Calculated properties

| compound | case | functional | remark | mean bond distance from N to its 4 nearest-neighbor cations at the surface the polarization points toward [angstrom] | average Bader charge of 4-fold coordinated N on the positive polar surface [e] | mean bond distance to the cations for 3-coordinate NH on the positively polarised face [angstrom] | mean Bader charge on NH bonded to 3 cations at the positive polar face [e] | mean bond distance to the cations for 2-coordinate NH2 on the positively polarised face [angstrom] | mean Bader charge on NH2 bonded to 2 cations at the positive polar face [e] |
|---|---|---|---|---|---|---|---|---|---|
| free-standing wz-GaN(0001) (bulk space group P6_3mc, thickness of 7 cation layers) | 2×2 supercell, 3 OH⁻ adsorbed on the positive surface and as many H⁺ on the negative surface per 35 Å² cell | r2SCAN+rVV10 | not checked against measurements | 1.97 | -1.59 | 2.05 | -1.05 | 2.06 | -0.54 |